At the optB86b-vdW level, CoNi5 (P4/mmm) (+0.5% biaxial strain in the (001) plane) shows a net spin moment of 0.8 μB per atom.